## hexagonal LaAuO2 (P63/mmc)
mBJ results
hole effective mass m_h* harmonically averaged over directions: 2.836 m_e

## monoclinic Zr4TeSe (C2/m)
HSE06 results
volume: 23 Å³/atom